| Crystal | System | Functional | Remark | Bi 4f XPS chemical shift vs. Bi on the Ge site (q = +1) [eV] | Initial-state component of the Bi 4f XPS chemical shift, referenced to bismuth substituting for germanium in the +1 charge state [eV] | Final-state relaxation contribution to the Bi 4f BE shift (reference: Bi on the Ge sublattice at charge +1) [eV] |
|---|---|---|---|---|---|---|
| diamond-cubic Ge | substitutional Bi dopant complexed with a substitutional C dopant (Bi_Ge–C_Ge), at the measured lattice, charge -1, atom: Bi with 3 Ge at 2.71 to 2.73 Å and 1 C at 2.72 Å, part of the defect | r²SCAN ΔSCF | such values missed their lab check, which had only other elements; one k-point can split like atoms by about 0.3 eV; the frozen core may make Bi's shifts too large | -1.03 | -0.94 | -0.09 |